Calculated properties

[MN15-L] trigonal AlB3P2As2 in #156, (0001) biaxial strain, ε = -2%: D(E) averaged from about 0.2 eV below to about 0.2 eV above E_F = 0.187 states/eV per atom
[HSE06] ZrNbP in I4/mmm (remark: doubtful: the k-mesh, or the interpolation on it, may be too coarse): D(E) averaged from about 0.2 eV below to about 0.2 eV above E_F = 0.472 states/eV per atom
[BEEF-vdW] monoclinic La6As3P in #8, [100] axis strained uniaxially by +1%: D(E) averaged from about 0.2 eV below to about 0.2 eV above E_F = 0.876 states/eV per atom, E_strained − E_unstrained = 0.459 meV per atom, uniaxial stress (tension positive) = 0.458 GPa
[LDA (VWN)] tetragonal NiAg2 in #139 (remark: doubtful: the average over energy may be far from the value at the Fermi level itself, and can even change the other way): D(E) averaged from about 0.2 eV below to about 0.2 eV above E_F = 0.758 states/eV per atom, average electron speed at the Fermi level = 4.043 10⁵ m/s
[HSEsol] orthorhombic LiTiZnGa in #47: D(E) averaged from about 0.2 eV below to about 0.2 eV above E_F = 0.334 states/eV per atom, average electron speed at the Fermi level = 5.857 10⁵ m/s
[HISS] ZrNiCuZn in F-43m: D(E) averaged from about 0.2 eV below to about 0.2 eV above E_F = 0.618 states/eV per atom, average electron speed at the Fermi level = 4.415 10⁵ m/s
[r2SCAN+SOC] tetragonal Ti2NbSi2 in #127, [110] axis strained uniaxially by -3%: D(E) averaged from about 0.2 eV below to about 0.2 eV above E_F = 0.447 states/eV per atom, E_strained − E_unstrained = 12.63 meV per atom, uniaxial stress (tension positive) = -8.879 GPa
[HSEsol+SOC] tetragonal LaY4Ag in #123: D(E) averaged from about 0.2 eV below to about 0.2 eV above E_F = 1.339 states/eV per atom
[r2SCAN] Pd3Cu5 in Cmmm (remark: doubtful): D(E) averaged from about 0.2 eV below to about 0.2 eV above E_F = 0.388 states/eV per atom
[HISS] tetragonal Ti2W in #139, (001) biaxial strain, ε = -3%: D(E) averaged from about 0.2 eV below to about 0.2 eV above E_F = 1.051 states/eV per atom, average electron speed at the Fermi level = 3.210 10⁵ m/s, E_strained − E_unstrained = 16.42 meV per atom, average in-plane normal stress (+ tensile, − compressive) = -5.739 GPa
[r2SCAN+SOC] NiAs-type SnCu, (0001) biaxial strain, ε = +1%: D(E) averaged from about 0.2 eV below to about 0.2 eV above E_F = 0.321 states/eV per atom, average electron speed at the Fermi level = 11.83 10⁵ m/s, E_strained − E_unstrained = 2.061 meV per atom, average in-plane normal stress (+ tensile, − compressive) = 1.713 GPa
[optPBE-vdW] monoclinic ZrIr2SSe5 in #8, under an applied pressure of 3 GPa: D(E) averaged from about 0.2 eV below to about 0.2 eV above E_F = 0.495 states/eV per atom
[SCAN+rVV10] rhombohedral SrAg4Sb2 in #166, +3% [11-20] uniaxial strain, lateral dimensions fixed: D(E) averaged from about 0.2 eV below to about 0.2 eV above E_F = 0.126 states/eV per atom
[r2SCAN-L] cubic PdSn2 in #225: D(E) averaged from about 0.2 eV below to about 0.2 eV above E_F = 0.402 states/eV per atom, average electron speed at the Fermi level = 9.566 10⁵ m/s
[r2SCAN+SOC] tetragonal BaLu2As2 in #139: D(E) averaged from about 0.2 eV below to about 0.2 eV above E_F = 0.810 states/eV per atom
[rSCAN] AgIr7 in P4/mmm, -1% biaxial strain in the (110) plane: D(E) averaged from about 0.2 eV below to about 0.2 eV above E_F = 0.850 states/eV per atom